DFT results

According to rVV10, YClBr2 [C2/m] (remark: without LO-TO splitting) has a highest Γ-point phonon frequency of 253 cm^-1.

At the PBEsol level, tetragonal Cs2PbCl2At2 [#139] (remark: without LO-TO splitting) shows a highest Γ-point phonon frequency of 132 cm^-1.

At the PET-MAD-S 1.6 (machine-learned potential) level, cubic intermetallic AgCuSn [#216] (remark: without LO-TO splitting) shows a highest Γ-point phonon frequency of 177 cm^-1.

At the r2SCAN level, tetragonal intermetallic CoPt8 [#139] (remark: without LO-TO splitting) shows a highest Γ-point phonon frequency of 188 cm^-1.